{"formula": "monoclinic Tl4O3", "sg": "P21/m, #11", "xc": "r²SCAN+rVV10", "B0 [GPa]": 32}
{"formula": "triclinic Fe2GeO5", "sg": "P-1, #2", "xc": "r²SCAN+U", "hole effective mass along the a axis [mₑ]": 0.81, "m*h (11° off [011]) [mₑ]": 12, "m*h (9° off [01−1]) [mₑ]": 22}
{"formula": "triclinic MgCr3(SO4)6", "sg": "P1, #1", "xc": "hybrid DFT (HSE06)", "computed min. direct gap [eV]": 1.09}
{"formula": "tetragonal Sr2Cu4SnAs3", "sg": "P-4m2, #115", "xc": "DFT (r2SCAN)", "L* (CIELAB colour)": 64, "CIELAB red-green coordinate a*": 5, "CIELAB yellow-blue coordinate b*": -7, "C* (CIELAB color)": 9}
{"formula": "tetragonal EuPt2Si2", "sg": "I4/mmm, #139", "xc": "DFT (r2SCAN)", "Eu-5d N(EF) per eV per Eu atom": 0.54, "Eu-4f N(EF) per eV per Eu atom": 1.01, "Pt-5d N(EF) per eV per Pt atom": 0.44, "Si-3p N(EF) per eV per Si atom": 0.33}
{"formula": "monoclinic Rb2LiNpCl6", "sg": "C2/m, #12", "xc": "r²SCAN+U", "E_f [eV per atom]": -2.29}
{"formula": "tetragonal Ba2Ag7Zn", "sg": "P-4m2, #115", "xc": "DFT (r2SCAN)", "mean Bader basin volume V_Bader of Ba [Å3]": 28.1, "mean Bader basin volume V_Bader of Ag [Å3]": 24.4, "mean Bader basin volume V_Bader of Zn [Å3]": 20.1}
{"formula": "monoclinic HfNb8", "sg": "C2/m, #12", "xc": "DFT (r2SCAN)", "mean Bader basin volume V_Bader of Hf [Å3]": 17.1, "mean Bader basin volume V_Bader of Nb [Å3]": 18.6}
{"formula": "MnTe2O5", "sg": "P42/nbc", "xc": "r²SCAN+U", "me* in the ab plane [mₑ]": 1.2, "electron mass parallel to the c-axis [mₑ]": 0.29}
{"formula": "Ca2Mg3Ir2Ga", "sg": "Cm", "xc": "DFT (r2SCAN)", "DOS(EF) [per eV per atom]": 0.50}
{"formula": "tetragonal MgMnInO4", "sg": "P4122, #91", "xc": "r²SCAN+U", "n(Mn 3d) per atom summed over filled states": 4.9, "occupied Mn 3d band centre relative to the VBM [eV]": -3.87, "n(In 5s) per atom summed over filled states": 0.5, "occupied In 5s band centre relative to the VBM [eV]": -6.03, "n(In 5p) per atom summed over filled states": 0.8, "occupied In 5p band centre relative to the VBM [eV]": -4.41}
{"formula": "cubic Rb2UTaO6", "sg": "Fm-3m, #225", "xc": "r²SCAN+U shifted to the HSE06 gap", "direct optical absorption onset E_onset at 10 μm⁻¹ [eV]": 4.79, "direct-transition absorption coefficient α(589 nm) [per μm]": 0.00, "η_max of an ideal 0.5 μm thick solar cell (direct transitions only) [%]": 0.0}
{"formula": "orthorhombic Rb2BeTiSe4", "sg": "Fddd, #70", "xc": "r²SCAN+rVV10", "⟨q_Bader⟩(Rb) [e]": 0.83, "⟨q_Bader⟩(Be) [e]": 1.62, "⟨q_Bader⟩(Ti) [e]": 1.64, "⟨q_Bader⟩(Se) [e]": -1.23}
{"formula": "monoclinic Na4Ca2SiAs4", "sg": "Cc, #9", "xc": "r²SCAN+rVV10", "n(Si 3p) per atom summed over filled states": 2.6, "n(As 4s) per atom summed over filled states": 1.7, "occupied As 4s band centre relative to the VBM [eV]": -9.79, "n(As 4p) per atom summed over filled states": 4.5, "occupied As 4p band centre relative to the VBM [eV]": -1.60}
{"formula": "orthorhombic rubidium tetrafluoroborate", "sg": "Pnma, #62", "xc": "hybrid DFT (HSE06)", "computed energy band gap [eV]": 10.33}
{"formula": "Mg2Ir5B2As", "sg": "P4/mbm", "xc": "DFT (r2SCAN)", "ρλ along the worst axis [×10⁻¹⁶ Ω m²]": 31.8}
{"formula": "MnAsS", "sg": "Pmn21", "xc": "DFT (r2SCAN)", "G [GPa]": 36.6, "modulus of elasticity in tension [GPa]": 92.3, "Poisson coefficient": 0.26, "ρ [g/cm3]": 4.77, "bulk modulus under hydrostatic loading [GPa]": 62.6, "A^U": 0.25}
{"formula": "tetragonal Pd8Au", "sg": "I4/mmm, #139", "xc": "DFT (r2SCAN)", "L* (CIELAB colour)": 86, "CIELAB red-green coordinate a*": 0.00, "CIELAB yellow-blue coordinate b*": 4, "C* (CIELAB color)": 4}
{"formula": "CaCoNiGe2", "sg": "I-4m2", "xc": "DFT (r2SCAN)", "elastic constant C11 [GPa]": 183, "elastic constant C12 [GPa]": 34.8, "elastic constant C13 [GPa]": 65.7, "elastic constant C33 [GPa]": 153, "elastic constant C44 [GPa]": 61.8, "elastic constant C66 [GPa]": 51.5}
{"formula": "cubic Ba2RhTiO6", "sg": "Fm-3m, #225", "xc": "hybrid DFT (HSE06)", "computed energy band gap [eV]": 0.00}
{"formula": "rhombohedral Rb8In11", "sg": "R-3c, #167", "xc": "DFT (r2SCAN)", "⟨q_Bader⟩(Rb) [e]": 0.71, "⟨q_Bader⟩(In) [e]": -0.51}
{"formula": "orthorhombic PuRhH5", "sg": "Immm, #71", "xc": "DFT (r2SCAN)", "spontaneous magnetization [T]": 0.94, "electron spin polarisation at εF [%]": 83}
{"formula": "tetragonal Ba2Ag2TeSF2", "sg": "P4mm, #99", "xc": "DFT (r2SCAN)", "effective mass of electrons [mₑ]": 0.39}
{"formula": "monoclinic RbK2HgF6", "sg": "P21/c, #14", "xc": "DFT (r2SCAN)", "total magnetic moment per atom [Bohr magnetons per atom]": 0.00}
{"formula": "tetragonal barium indate", "sg": "I-42m, #121", "xc": "DFT (r2SCAN)", "nearest-neighbour bond length d(In–O) [Å]": 2.05, "nearest-neighbour bond length d(Ba–O) [Å]": 2.67}
{"formula": "monoclinic RbLiCd3O4", "sg": "Cm, #8", "xc": "r²SCAN shifted to the HSE06 gap", "computed E_onset − Eg [eV]": 0.02, "direct optical absorption onset E_onset at 10 μm⁻¹ [eV]": 2.84, "direct-transition absorption coefficient α(589 nm) [per μm]": 0.51, "η_max of an ideal 0.5 μm thick solar cell (direct transitions only) [%]": 19.8}
{"formula": "trigonal Ta2CSeS", "sg": "P3m1, #156", "xc": "r²SCAN+rVV10", "real part of the dielectric function at 633 nm": 5.5, "absorptive part ε2 of the complex permittivity for 633 nm light": 4.9}
{"formula": "tetragonal C8H24N2O4S", "sg": "P42/nmc, #137", "xc": "r²SCAN+SOC", "band gap Eg including spin-orbit coupling (r2SCAN) [eV]": 4.72}
{"formula": "orthorhombic VCr14Mn", "sg": "Cmmm, #65", "xc": "DFT (r2SCAN)", "ρλ along the worst axis [×10⁻¹⁶ Ω m²]": 47.4, "current spin polarization [%]": 10}
{"formula": "cubic Ni21Pt2B6", "sg": "Fm-3m, #225", "xc": "DFT (r2SCAN)", "Pt magnetic moment [μ_B]": 0.05}
{"formula": "Ag2O", "sg": "Ibam", "xc": "r²SCAN shifted to the HSE06 gap", "refractive index in the long-wavelength limit": 2.75, "ε∞": 7.58, "refractive index at 589 nm": 3.07, "long-wavelength Δn": 0.139, "birefringence at a wavelength of 589 nm": 0.557, "direct optical absorption onset E_onset at 1 μm⁻¹ [eV]": 1.41, "measured": "Ag2O (Pn-3m): refractive index = 2.7"}
{"formula": "orthorhombic Cs2RbRhO2", "sg": "Pnnm, #58", "xc": "hybrid DFT (HSE06)", "computed min. direct gap [eV]": 2.67}